Simulation summary

Compound, System, Theory, Remark, Result
interstitial oxygen near the interface between amorphous SiO2 and amorphous InGaZnO4 in model 2, "defect bonded to 2 In and 1 Zn at q = +2 and to 2 In and 1 Zn at q = -2, located in amorphous InGaZnO4 1.1 Å from interface 2", DFT-HSE06, one site in one model, "spin-only total magnetic moment of the supercell, charge state -1 1 μB; O–Zn bond length, the shortest bond of the O atom, in charge state -1 1.967 Å; atomic charge of O in the intrinsic atomic orbital basis, charge state -1 -0.71 e; Hirshfeld spin moment of the O atom carrying the most spin, charge state -1 0.58 μB"
second intermediate in the aqueous cleavage of the Si-N bond of SiH2(NH2)-NHSiH3 (a cluster model of hydrogen-rich nitride or polysilazane) by F⁻, "3 further explicit waters, etchant at 1 mol/L, associative path; at this point: adduct", ωB97M-V/SMD//B3LYP-D4, -, Si–N(leaving group) Wiberg bond index 0.78; intrinsic atomic orbital partial charge on the central silicon atom 1.31 e; charge of the departing N atom in the intrinsic atomic orbital basis -1.19 e; new-bond Si–F Wiberg index 0.44